Calculated properties

We ran ωB97M-V/SMD//B3LYP-D4 with 12 explicit outer waters and a learned potential's vibrations on the aqueous conversion of [Hf(C2H3O2)2(OH)2(H2O)2] (pentagonal bipyramidal, singlet, ligand bound by 3 carboxyl O) to [Hf(C2H3O2)2(OH)2(H2O)3] (capped trigonal prismatic, singlet, ligand bound by 2 carboxyl O) (balanced by liquid water; ligand, in any protonation state: acetate) (remark: not checked against measurements; unsure by about 10 kJ/mol) and found that its standard ΔG at 25 °C is 16.0 kJ/mol.
When the aqueous conversion of [Co(C3H2O4)2(H2O)2]²⁻ (octahedral, quartet, ligand bound by 4 carboxyl O) to [Co(C3H2O4)2]²⁻ (tetrahedral, quartet, ligand bound by 4 carboxyl O) (balanced by liquid water; ligand, in any protonation state: malonate) is calculated with r2SCAN-D4/SMD//B3LYP-D4 with no outer waters (remark: not checked against measurements), the standard ΔG at 25 °C is 6.0 kJ/mol.